DFT results

Task: estimate the r2SCAN+rVV10 result for AlCd₂Cl₅ [P1].
Answer: V/N 26.4 Å^3/atom

Task: estimate the r2SCAN meta-GGA result for Sn₄Co₄Pa₃Th [P4̄m2].
Answer: V/N 21.7 Å^3/atom

Task: estimate the r2SCAN meta-GGA result for BaCdSb2 [I4/mmm].
Answer: V/N 32.5 Å^3/atom

Task: estimate the r2SCAN+rVV10 result for Au₂Pt₃Ca₅As₅ [P6̄m2].
Answer: V/N 21.5 Å^3/atom